DFT results

When cubic Sr2FeMoSe6 (Fm-3m, cubic) is calculated with PBEsol (remark: doubtful), the largest single-site spin moment (m_max) is 2.886 μ_B.

When orthorhombic Co4RhNiAl6 (Imm2, orthorhombic) (uniaxial ε_[001] = +1%, ε⊥ = 0) is calculated with PBEsol, the ⟨dNN⟩ is 2.460 Å, the minimum distance from Rh to its nearest neighbors is 2.504 Å and the longest center-to-vertex distance in the Rh coordination polyhedron is 2.884 Å.

When orthorhombic Tl2FeSe2 (Ibam, orthorhombic) is calculated with r2SCAN (remark: not the ground state), the total magnetic moment per atom is 0.80 μ_B/atom.

When tetragonal Zr2MnHg (P4/mmm, tetragonal) (at 7.5 GPa) is calculated with PBEsol, the a-axis length is 4.557 Å, the unit-cell edge length c is 3.365 Å, the ρ_calc is 10.41 g/cm³, the ⟨dNN⟩ is 2.833 Å and the average distance from the Hg site to its 8 nearest neighbors is 2.833 Å.